rhombohedral Ag2PtF6(0001) surface (R-3, No. 148), terminated by 3 F, with Ag beneath, from the bulk band edges by r²SCAN+rVV10 → IP 7.64 eV